Simulation summary

1. Sm4N2S3 [C2/m]: r2SCAN meta-GGA heat of formation -2.17 eV/atom
2. Y2MgGa2 [P4/mbm]: r2SCAN meta-GGA heat of formation -0.64 eV/atom
3. Mn3CoSi [P213]: r2SCAN meta-GGA heat of formation -0.28 eV/atom
4. SrIr2Sn2 [P4/nmm]: r²SCAN+rVV10 heat of formation -0.52 eV/atom
5. Sc2GeO5 [C2/c]: r2SCAN meta-GGA heat of formation -3.12 eV/atom
6. Ti3GeO8 [P2/m]: PBE0 heat of formation -2.82 eV/atom
7. Fe2Al13 [P-1]: r2SCAN meta-GGA heat of formation -0.05 eV/atom
8. Pt7Au2 [P-31m]: r²SCAN+rVV10 heat of formation 0.04 eV/atom